DFT-LDA gives a two-dimensional crystal of Pb₃SnO₄ [Pmm2] (1 layer) (remark: doubtful) an E_vac − E_CBM of 2.7 eV.
GGA-PBEsol gives the (010) surface of Cd3HgTe4 [Cm] (4.6 Å film) an E_vac − E_CBM of 3.4 eV.